[HSE06-D3(BJ)//r2SCAN+rVV10] α-cristobalite SiO₂(101) slab terminated by 4.9 single Si–OH groups per nm² of surface, etch step (*O)3Si(CH3) + HCl(g) → (*O)2SiCl(CH3) + *OH (HCl breaking the Si-O back bond), 1.63 nm² cell (remark: r2SCAN+rVV10 missed its lab check on barriers): energy barrier from the adsorbed reactants to the transition state = 1.80 eV, E(TS) − E(separated reactants) = 1.33 eV, reverse barrier = 1.17 eV